Calculated properties

TiN(001)–amorphous HfO₂–TiN(001) junction with O added at an areal density of 5.2 nm⁻², Hf atom (bonded to 7 O at 2.02 to 2.54 Å; 3.4 Å into the amorphous HfO2 from the electrode's outer plane) in a stack | LAK ΔSCF on r2SCAN geometries (remark: atoms' shifts narrowly missed their lab check; one small model of the interface; the stack has a lower, rebuilt form; the shift's zero is unsure by a few tenths of an eV; the frozen core made Hf's shifts 21% too large in test molecules) | ΔE_B(Hf 4f) relative to the a-HfO₂ average taken 3–5.5 Å from the metal electrode: 0.08 eV
beta-Si₃N₄ (0001) surface, 6.0 NH₂/nm² + 6.0 NH/nm², reaction N-SiCl3* + H → N-SiCl2* + HCl (ligand's removal by a hydrogen atom; following N-H* + SiCl4 → N-SiCl3* + HCl; the grafted Si is bonded to one NH of the surface), slab model with a 1.50 nm² lateral cell | transition-state theory on rev-vdW-DF2//r2SCAN+rVV10 (remark: not checked against measurements; a lower path may exist) | base-10 logarithm of the per-site rate (s⁻¹, per free site) of barrier crossing from the gas at 1 Torr and 100 °C: 1.0 | base-10 logarithm of the per-site rate (s⁻¹, per free site) of barrier crossing from the gas at 1 Torr and 200 °C: 1.9 | base-10 logarithm of the per-site rate (s⁻¹, per free site) of barrier crossing from the gas at 1 Torr and 300 °C: 2.6 | base-10 logarithm of the per-site rate (s⁻¹, per free site) of barrier crossing from the gas at 1 Torr and 400 °C: 3.0
a-SiO₂ surface at a coverage of 4.1 Si-CH₃ nm⁻², etch step (*O)2Si(CH3)2 + HF(g) → (*O)2SiF(CH3) + CH4(g) (HF replacing CH3), at the Si atom initially bonded to two O (1.64, 1.65 Å) and two C (1.84, 1.85 Å), 1.84 Å bond cleaved, 1.45 nm² surface cell | r2SCAN+rVV10 (remark: may include the release of crowding strain; one patch of a glass that a learned potential made; one site of one small amorphous model) | slab HOMO energy vs. vacuum after reaction, with any gas-phase product removed: -7.56 eV | lowest unoccupied energy level of the slab relative to vacuum after the reaction step and removal of any gaseous product: -1.12 eV | Δμ per cell along the outward normal (final minus initial surface, any gaseous product removed): 0.01 e Å
In-Ga-Zn oxide (amorphous, 2:1:1 metal atomic ratio), 18 Zn atoms, no defects, quench #3 | DFT (r2SCAN) (remark: not checked against measurements; a learned potential made the glass) | initial-state Zn 1s core-electron binding energy (CEBE) relative to the mean of all Zn atoms, averaged across the 15 with bonds to 4 O: -0.02 eV